According to DFT (r2SCAN), Hf$_{3}$SnO$_{8}$ (hafnium tin oxide) (P$\bar{1}$) has a formation energy from the elements of -3.28 eV atom⁻¹.